With r²SCAN, we obtain for K2HgGeS4 (space group I-42m) a compression modulus of 28 GPa. With r²SCAN, we obtain for Ti13Ta2NbN16 (space group P4/mmm) a compression modulus of 304 GPa. With r²SCAN, we obtain for SiSe2 (space group I-42d) a compression modulus of 25 GPa. With r2SCAN+rVV10, we obtain for HgSbAs (space group R3m) a compression modulus of 19 GPa. Calculations on Ag4CdHf2OF12 (space group C2/m) with r2SCAN+rVV10 yield a compression modulus of 52 GPa. With r²SCAN, we obtain for ordered Ti3Sn2W1.5Mo0.5O16 (space group P1) a compression modulus of 83 GPa. With r²SCAN, we obtain for BeSiN2 (beryllium silicon nitride) (space group P-4m2) a compression modulus of 247 GPa. Calculations on Ba15GdMgSc15O40 (space group P1) with r²SCAN yield a compression modulus of 107 GPa. With r²SCAN, we obtain for YMnBi2 (space group P4/nmm) a compression modulus of 60 GPa. With r²SCAN, we obtain for NaLiNd7Al3O16 (space group Cm) a compression modulus of 154 GPa. With r2SCAN+D4, we obtain for Ta2VO3(AsO4)3 (space group P-1) a compression modulus of 74 GPa. Calculations on Be3Se2S (space group Imm2) with r2SCAN+rVV10 yield a compression modulus of 87 GPa. With r2SCAN+U, we obtain for CuVO4 (space group Pbcn) a compression modulus of 79 GPa. With r²SCAN, we obtain for Sr3Ta2O7 (space group Cmcm) a compression modulus of 163 GPa. With r2SCAN+rVV10, we obtain for CsC4Bi2Se (space group P2/m) a compression modulus of 48 GPa. Calculations on HfWSi (space group Pnma) with r²SCAN yield a compression modulus of 210 GPa. Calculations on Ca6Cu23 (space group Fm-3m) with r²SCAN yield a compression modulus of 82 GPa. With r2SCAN+rVV10, we obtain for CuInAs2O4BrF (space group P-1) a compression modulus of 31 GPa. With r2SCAN+rVV10, we obtain for AlV2Se4 (space group P2_1/m) a compression modulus of 47 GPa. With r2SCAN+rVV10, we obtain for Ca3Cd2O5 (space group C2/m) a compression modulus of 131 GPa. With r²SCAN, we obtain for Mg2ScAlO5 (space group Cmcm) a compression modulus of 190 GPa. Calculations on SrCu3O4 (space group Cmmm) with r2SCAN+U yield a compression modulus of 99 GPa. With r²SCAN, we obtain for Bi2GeMoO8 (space group P21/m) a compression modulus of 32 GPa. Calculations on M'-LuTaO4 (space group P2/c) with r²SCAN yield a compression modulus of 134 GPa. With r2SCAN+rVV10, we obtain for YMnZr5Mo11O48 (space group Cm) a compression modulus of 33 GPa. With r²SCAN, we obtain for Ca4TiSn3O12 (space group R3c) a compression modulus of 160 GPa. With r²SCAN, we obtain for SmPt4In (space group F-43m) a compression modulus of 174 GPa. Calculations on Zr9Be8PbSi8Bi (space group P2/m) with r²SCAN yield a compression modulus of 110 GPa. Calculations on LiInO2 (lithium indium oxide) (space group Pmm2) with r²SCAN yield a compression modulus of 119 GPa. With r²SCAN, we obtain for Mg2Zn2Ta2O9 (space group P-3c1) a compression modulus of 174 GPa. Calculations on Ca5Nb35C39 (space group P4/m) with LDA yield a compression modulus of 286 GPa. Calculations on SbTe (space group Pm) with r2SCAN+rVV10 yield a compression modulus of 36 GPa.